DFT results

TmMoO4F (space group C2/m), O_F by HSE06 hybrid DFT (remark: further charges may be stable; 4f levels left out) => trap level Et − Ev (0/-1) 3.00 eV, trap depth Ec − Et (0/-1) 2.22 eV